Simulation summary

Crystal	Space group	System	Theory	Remark	Result
AuCuIn₈	C222, no. 21	-	DFT (LDA)	doubtful: it includes the strain energy of another functional's geometry	energy of formation -0.04 eV/atom
MoNb₂Si₈Ti	C222, no. 21	neutral Nb vacancy defect, 24 atoms per supercell	DFT-r2SCAN	-	mean outward shift of the defect site's first shell of neighbours -0.080 Å; largest shift of a host atom 0.225 Å
MoN	P63/mmc	(11-20) surface, 5.6 Å film	DFT (LDA)	-	surface energy 2.83 J/m2
As₂Ru₂Sr	I4/mmm, no. 139	(100)-oriented surface, thickness t = 8.3 Å	DFT-PBE	-	density of states within about 0.2 eV of the Fermi level 0.833 states/eV per atom
C₂HfZr	R3̄m, no. 166	(101̄0)-oriented surface, thickness t = 5.7 Å	DFT-PBE	-	density of states within about 0.2 eV of the Fermi level 0.640 states/eV per atom
N₈Si₃Sn₃	P6̄, no. 174	-	WC	-	theoretical widest gap near the Fermi level 1.404 eV; theoretical gap between filled and empty levels 1.404 eV
HfTiN2	P2/m	-	DFT-PBE	-	lattice constant a 4.411 Å; lattice constant b 4.418 Å; lattice constant c 6.980 Å
BiSbTe₃	R3m, no. 160	isolated sheet, 3L	DFT-HSE06	-	theoretical smallest direct gap 0.563 eV